Simulation summary

With ωB97M-V/SMD//B3LYP-D4 with no outer waters, we obtain for the aqueous conversion of [In(SO3)(H2O)5]⁺ (pentagonal bipyramidal, singlet, ligand bound by 2 O) to [In(SO3)(H2O)4]⁺ (octahedral, singlet, ligand bound by 2 O) (balanced by liquid water; ligand, in any protonation state: sulfite) (remark: not checked against measurements) a standard Gibbs energy difference (products − reactants) at 25 °C of 2.5 kJ/mol.
Calculations on the aqueous conversion of [In(C2H4N4)(H2O)5]³⁺ (octahedral, singlet, ligand bound by 1 ring N, protonated at ring N) to [In(C2H4N4)(H2O)6]³⁺ (pentagonal bipyramidal, singlet, ligand bound by 1 ring N, protonated at ring N) (balanced by liquid water; ligand, in any protonation state: 3-amino-1,2,4-triazole) with ωB97M-V/SMD//B3LYP-D4 with 12 explicit outer waters and a learned potential's vibrations (remark: not checked against measurements; unsure by about 10 kJ/mol) yield a standard Gibbs energy difference (products − reactants) at 25 °C of 24.0 kJ/mol.
With ωB97M-V/SMD//B3LYP-D4 with no outer waters, we obtain for the aqueous conversion of [Co(CN)(H2O)5]⁺ (octahedral, quartet, ligand bound by 1 C) to [Co(CN)(H2O)4]⁺ (trigonal bipyramidal, quartet, ligand bound by 1 C) (balanced by liquid water; ligand, in any protonation state: cyanide) (remark: not checked against measurements) a standard Gibbs energy difference (products − reactants) at 25 °C of 16.5 kJ/mol.
With PBE0-D3(BJ)/SMD//B3LYP-D4 with no outer waters, we obtain for the aqueous conversion of [Pb(HO2)(H2O)4]⁺ (roughly square pyramidal, singlet, ligand bound by 1 O, protonated at O) to [Pb(HO2)(H2O)2]⁺ (trigonal pyramidal, singlet, ligand bound by 1 O, protonated at O) (balanced by liquid water; ligand, in any protonation state: peroxide) (remark: not checked against measurements) a standard Gibbs energy difference (products − reactants) at 25 °C of -13.3 kJ/mol.
With r²SCAN-D4/SMD//B3LYP-D4 with no outer waters, we obtain for the aqueous conversion of [Ru(C10H12N2O8)(H2O)]⁻ (octahedral, doublet, ligand bound by 2 amine N and 3 carboxyl O) to [Ru(C10H12N2O8)(H2O)2]⁻ (octahedral, doublet, ligand bound by 2 amine N and 2 carboxyl O) (balanced by liquid water; ligand, in any protonation state: ethylenediaminetetraacetate) (remark: not checked against measurements) a standard Gibbs energy difference (products − reactants) at 25 °C of 31.3 kJ/mol.
With LC-ωPBE-D3(BJ)/SMD//B3LYP-D4 with no outer waters, we obtain for the aqueous conversion of [CrCl2(H2O)3] (square pyramidal, quintet) to [CrCl2(H2O)4] (octahedral, quintet) (balanced by liquid water) (remark: not checked against measurements) a standard Gibbs energy difference (products − reactants) at 25 °C of 13.9 kJ/mol.
Calculations on the aqueous conversion of [Zn(C3H5NO2S)(H2O)2] (distorted trigonal bipyramidal, singlet, ligand bound by 1 amine N, 1 carboxyl O and 1 thiol S) to [Zn(C3H5NO2S)(H2O)4] (octahedral, singlet, ligand bound by 1 amine N and 1 thiol S) (balanced by liquid water; ligand, in any protonation state: L-cysteinate) with LC-ωPBE-D3(BJ)/SMD//B3LYP-D4 with no outer waters (remark: not checked against measurements) yield a standard Gibbs energy difference (products − reactants) at 25 °C of 21.7 kJ/mol.
With ωB97M-V/SMD//B3LYP-D4 with no outer waters, we obtain for the aqueous conversion of [In(CHN4)(H2O)5]²⁺ (octahedral, singlet, ligand bound by 1 ring N) to [In(CH2N4)(OH)(H2O)4]²⁺ (octahedral, singlet, ligand bound by 1 ring N, protonated at ring N) (balanced by liquid water; ligand, in any protonation state: tetrazolate) (remark: not checked against measurements) a standard Gibbs energy difference (products − reactants) at 25 °C of 7.2 kJ/mol.
Calculations on the aqueous conversion of [Ga(C2H7NO)(H2O)4]³⁺ (octahedral, singlet, ligand bound by 1 alcohol OH and 1 amine N, protonated at coordinated alcohol O) to [Ga(C2H7NO)(H2O)5]³⁺ (octahedral, singlet, ligand bound by 1 amine N, protonated at alcohol O) (balanced by liquid water; ligand, in any protonation state: ethanolamine) with r²SCAN-D4/SMD//B3LYP-D4 with no outer waters (remark: not checked against measurements) yield a standard Gibbs energy difference (products − reactants) at 25 °C of 10.1 kJ/mol.
Calculations on the aqueous conversion of [In(HS)(H2O)5]²⁺ (octahedral, singlet) to [In(HS)(H2O)6]²⁺ (pentagonal bipyramidal, singlet) (balanced by liquid water; ligand, in any protonation state: sulfide) with ωB97M-V/SMD//B3LYP-D4 with 12 explicit outer waters and a learned potential's vibrations (remark: not checked against measurements; unsure by about 10 kJ/mol) yield a standard Gibbs energy difference (products − reactants) at 25 °C of 23.0 kJ/mol.
Calculations on the aqueous conversion of [FeCl3(H2O)3] (distorted octahedral, sextet) to [FeCl3(H2O)] (tetrahedral, sextet) (balanced by liquid water) with ωB97M-V/SMD//B3LYP-D4 with no outer waters (remark: not checked against measurements) yield a standard Gibbs energy difference (products − reactants) at 25 °C of 12.1 kJ/mol.
Calculations on the aqueous conversion of [Al(C6H4NO2)(H2O)4]²⁺ (octahedral, singlet, ligand bound by 1 carboxyl O and 1 ring N) to [Al(C6H5NO2)(OH)(H2O)4]²⁺ (octahedral, singlet, ligand bound by 1 carboxyl O, protonated at ring N) (balanced by liquid water; ligand, in any protonation state: picolinate) with LC-ωPBE-D3(BJ)/SMD//B3LYP-D4 with no outer waters (remark: not checked against measurements) yield a standard Gibbs energy difference (products − reactants) at 25 °C of 26.8 kJ/mol.